[PBEsol ΔSCF on r2SCAN+rVV10 geometries] a-HfO2 (6.7 OH/nm²), Hf atom (bonded to 4 Cl, and to 2 O of the surface) of intact adsorbed HfCl4, θ = 0.84 nm⁻² (remark: its lab check passed, but had no case like this; one small patch, and a learned potential made the glass; its calibration, in a metal, may not carry over; less sure for a transition metal in a compound): hafnium 4f7/2 ionisation energy referred to the adsorbate-free surface's vacuum level after calibration against a single measured line = 21.31 eV
[r2SCAN ΔSCF on r2SCAN+rVV10 geometries] α-cristobalite SiO2(101) with 4.9 Q³ silanols/nm², Hf atom (in C6H20HfN3O3Zr; bonded to 2 O and 3 N) of the adsorbed product of the step Zr-O-H* + Hf(NMe2)4 → Zr-O-Hf(NMe2)3* + HNMe2 (earlier: ZrCl4 binds at O-H and loses Cl as HCl, then H2O replaces the grafted group's Cl with OH, releasing HCl (three times)), θ = 0.61 nm⁻² (remark: its lab check passed, but had no case like this; its calibration, in a metal, may not carry over; the product may have lower forms; less sure for a transition metal in a compound): hafnium 4f7/2 ionisation energy referred to the adsorbate-free surface's vacuum level after calibration against a single measured line = 20.80 eV
[HSE06 ΔSCF on r2SCAN+rVV10 geometries] bare AlN(10-10), Hf atom (in C6H18HfN3; bonded to 3 N, and to 2 N of the surface) of the adsorbed product of the step Hf(NMe2)4 → Hf(NMe2)3* + NMe2*, coverage 1.08 per nm² (remark: its lab check passed, but had no case like this; its calibration, in a metal, may not carry over; the product may have lower forms; less sure for a transition metal in a compound): hafnium 4f7/2 ionisation energy referred to the adsorbate-free surface's vacuum level after calibration against a single measured line = 21.11 eV
[PBEsol ΔSCF on r2SCAN+rVV10 geometries] hydroxylated α-Al2O3(0001), with 15.3 bridging OH per nm², Hf atom (in C6H16HfN2; bonded to 2 N, and to 3 O of the surface) of the adsorbed product of the step O-H* + O-Hf(NEtMe)3* → (O)2Hf(NEtMe)2* + HNEtMe (earlier: Hf(NEtMe)4 binds at O-H and loses NEtMe as HNEtMe), coverage 0.73 per nm² (remark: its lab check passed, but had no case like this; its calibration, in a metal, may not carry over; the product may have lower forms; less sure for a transition metal in a compound): hafnium 4f7/2 ionisation energy referred to the adsorbate-free surface's vacuum level after calibration against a single measured line = 19.42 eV
[PBEsol ΔSCF on r2SCAN+rVV10 geometries] bare wurtzite ZnO(10-10), Hf atom (in C4H12HfN2; bonded to 2 N, and to 3 O of the surface) of the adsorbed product of the step Hf(NMe2)3* → Hf(NMe2)2* + NMe2* (earlier: Hf(NMe2)4 dissociates at its bond to NMe2), coverage 0.75 per nm² (remark: its lab check passed, but had no case like this; its calibration, in a metal, may not carry over; the product may have lower forms; less sure for a transition metal in a compound): hafnium 4f7/2 ionisation energy referred to the adsorbate-free surface's vacuum level after calibration against a single measured line = 21.21 eV
[HSE06 ΔSCF on r2SCAN+rVV10 geometries] amorphous Si3N4 with areal densities of 4.3 × 10¹⁴ NH2/cm² and 4.3 × 10¹⁴ NH/cm², Hf atom (bonded to 4 I, and to 2 N of the surface) of intact adsorbed HfI4, θ = 0.86 nm⁻² (remark: its lab check passed, but had no case like this; one small patch, and a learned potential made the glass; the surface is metastable, as it has a lower form; its calibration, in a metal, may not carry over; at best metastable, as a reacted form is lower; less sure, as electrons probably drifted into a level that the hole pulls down; less sure for a transition metal in a compound): hafnium 4f7/2 ionisation energy referred to the adsorbate-free surface's vacuum level after calibration against a single measured line = 20.94 eV
[r2SCAN ΔSCF on r2SCAN+rVV10 geometries] bare a-InGaZnO4, Hf atom (bonded to 4 Cl, and to 2 O of the surface) of intact adsorbed HfCl4, θ = 0.86 nm⁻² (remark: its lab check passed, but had no case like this; one small patch, and a learned potential made the glass; its calibration, in a metal, may not carry over; less sure for a transition metal in a compound): hafnium 4f7/2 ionisation energy referred to the adsorbate-free surface's vacuum level after calibration against a single measured line = 23.15 eV